## gaseous trimethyl(trimethylphosphine)gold (AuMe3(PMe3)), Au atom (bonded to 3 C and P), isolated molecule
r2SCAN ΔSCF on r2SCAN+rVV10 geometries results
remark: its lab check passed, but lacked some of these elements; its calibration, in a metal, may not carry over; less sure for a transition metal in a compound
Au 4f7/2 core-electron binding energy (CEBE) relative to vacuum after calibration to a single measured line: 90.91 eV

## 3C-SiC (F-43m, cubic), Na-for-Si substitution, charge state 0, 3 unpaired spins, defect concentration 1e20 cm⁻³
PBEsol (partly with r2SCAN force constants) + T-matrix and Boltzmann transport results
remark: the same calculation in r2SCAN missed its lab check; leaves out scattering by the defect's spin or reorientation; may not be converged in the phonon mesh; the change in the bonds probably reaches beyond the atoms calculated; from a small supercell, whose images affect the defect strongly
κ_L (300 K, boundary MFP 20 nm): 27.6 W/m-K
κ_L (300 K, boundary MFP 100 nm): 57.6 W/m-K
κ_L (300 K, boundary MFP 1000 nm): 97.2 W/m-K

## m-HfO₂, interstitial Ta, total magnetic moment 0 μB for q = +5 and 1 μB for q = +4
HSE06 results
remark: the same atoms are lower as another defect; an unsure charge correction; the host also self-traps holes; such barriers missed their lab check, and real ones can be far lower
classical hole capture barrier at charge +4 from the configuration coordinate diagram: 0.48 eV
non-radiative hole-capture barrier by Marcus theory, starting from charge state +4: 0.43 eV

## F-loss channel forming ClO₂⁻ in DEA to gaseous ClO₂F
PBE0-D3(BJ)//ωB97X-D3(BJ) results
remark: not checked against measurements
minimum energy thermochemically required for the reaction at 0 K: 0.12 eV

## SiClF* → SiCl* + F* on Co/Si-terminated CoSi(100)
harmonic transition-state theory on optB88-vdW//rev-vdW-DF2 results
remark: the same calculation in rev-vdW-DF2 missed its lab check on barriers
log10(k_1/s⁻¹), forward step, T = 200 °C: 6.1
log10(k_1/s⁻¹), forward step, T = 300 °C: 7.3
log10(k_1/s⁻¹), forward step, T = 400 °C: 8.1
log10(k_rev/s⁻¹) at 300 °C, per site at unit coverages: 8.7

## amorphous phase of In-Ga-Zn-O with 1:1:4 cation stoichiometry, Zn atom (bonded to 4 O; 2.86 Å from the defect) at an O vacancy holding one H (charge -1; as H on metal; the missing O was bonded to 4 Zn; nearest metals Zn at 1.5 Å, Zn at 1.7 Å, In at 2.1 Å, Zn at 2.7 Å and Zn at 3.3 Å)
r2SCAN results
remark: not checked against measurements; a learned potential made the glass; it may ionize in a larger cell; metals trap two of the electrons, and in HSE06 such forms are almost never as stable as charge +1; without the cell's charged background, about 0.2 eV higher per unit of positive charge; with the core hole its sign may differ
Zn 1s XPS binding energy shift (initial-state approximation) referenced to the mean of all Zn sites in the defect-free film: -0.09 eV
initial-state Zn 1s core-level binding energy shift relative to the same atom in the defect-free structure: -0.02 eV

## Au₂SrGe₂ (I4/mmm, tetragonal), r²SCAN geometry
LAK + Boltzmann transport with a constant relaxation time results
remark: the same calculation in r2SCAN missed its lab check on Hall coefficients for a constant mean free path
ordinary Hall coefficient for B ∥ a and ω_cτ ≪ 1 at 295 K (R_H < 0 for electrons): 1.84 ×10⁻¹⁰ m³/C
ordinary weak-field Hall coefficient at 295 K with the field along the c axis (negative for electron-like carriers): -1.23 ×10⁻¹⁰ m³/C
ordinary Hall effect (OHE) coefficient averaged over orientations at 295 K (weak field, negative for electrons): 0.817 ×10⁻¹⁰ m³/C

## InGaZnO₄ (amorphous), O atom (bonded to 2 In and 2 Zn; 2.93 Å from the defect) at interstitial H (charge -1; as a hydroxyl; nearest metals Zn at 2.4 Å, Zn at 2.4 Å, Zn at 2.4 Å, Zn at 2.9 Å and Zn at 3.0 Å)
LAK on r2SCAN geometries results
remark: such values missed their lab check; a learned potential made the glass; metals trap two of the electrons, and in HSE06 such forms are almost never as stable as charge +1; includes a lasting rearrangement of the glass; the sign means little, as η is near 1
C_Q(¹⁷O): -3.42 MHz

## In-doped anatase TiO₂ with 2 In substituting for Ti and 1 oxygen vacancy per 12 formula units, most stable configuration found, fully relaxed cell, P1 symmetry
PBEsol results
remark: not checked against measurements
lowest non-acoustic phonon frequency at the gamma point (35-atom cell, LO-TO splitting omitted): 76 cm-1
highest Γ-point optical phonon frequency (35-atom cell, without LO-TO splitting): 869 cm-1

## Zr-substituted wurtzite Al₀.₇₅Sc₀.₂₅N (cation-site fraction 18.8%) with compensating cation vacancies (cation-site fraction 6.25%), zero external stress, random alloy modelled by one Al₂₄Sc₁₂Zr₉N₄₈ SQS
r2SCAN results
open-circuit LA velocity along c, v_L^D: 7.39 km s⁻¹

## gaseous GaMe(OSiH3), name: methyl(siloxo)gallium
binary-encounter-Bethe (BEB) theory on Hartree-Fock orbitals with an ωB97M-V threshold results
remark: not checked against measurements
total electron impact ionisation cross-section at 50 eV: 10.6 Å²
total electron impact ionisation cross-section at 70 eV: 11.2 Å²
total electron impact ionisation cross-section at 100 eV: 10.9 Å²
total electron impact ionisation cross-section at 200 eV: 8.80 Å²
total electron impact ionisation cross-section at 500 eV: 5.34 Å²
total electron impact ionisation cross-section at 1000 eV: 3.32 Å²

## HCl-modified α-Al₂O₃(0001) (15.3 molecules/nm² adsorbed on the bare surface), A = 1.37 nm² per surface cell
r2SCAN+rVV10 results
remark: a rebuilt layer, which a real surface needn't reach
mean Bader charge of lifted surface O bonded to 1 H from the added atoms, before modification: -1.71 e
mean Bader charge on the modified surface, lifted O bonded to 1 added H: -1.53 e
average pre-modification O–Al bond distance over the unbroken backbonds of lifted surface O coordinated to 1 added H: 1.730 Å
O–Al bond length following modification, averaged over the intact back bonds of raised surface O bonded to 1 added H: 1.828 Å